Q: What does PET-OMat-S (machine-learned potential) give for Pb2GeSn [P3m1, trigonal] (biaxially strained by -1.6% in the (0001) plane)?
A: The lowest zone-center optical phonon frequency (negative if imaginary) is 11.43 cm^-1.